Calculations on Ga2InZn [Pmmm] with GGA-PBEsol (remark: without LO-TO splitting) yield a highest Γ-point phonon frequency of 167 cm^-1.
Calculations on AlNaSi [P-6m2] with rSCAN yield a formation enthalpy of -0.04 eV per atom.
With GGA-PBEsol, we obtain for OSeZn2 [I-42d] a formation enthalpy of -0.98 eV per atom.
Calculations on Cd3Se2Te2Zn [R3m] with r²SCAN yield an a-axis length of 4.406 Å, a c of 43.27 Å, a density of 5.585 g cm⁻³ and an average nearest-neighbor distance of 2.657 Å.